LDA+SOC run on FePd₃Cu(100) surface [Cmcm], 3.9 Å film finished: DOS within ~0.2 eV of EF = 0.930 states/eV per atom, maximum atom-resolved spin moment = 3.209 Bohr magnetons, magnitude of the largest atomic orbital magnetic moment = 0.072 Bohr magnetons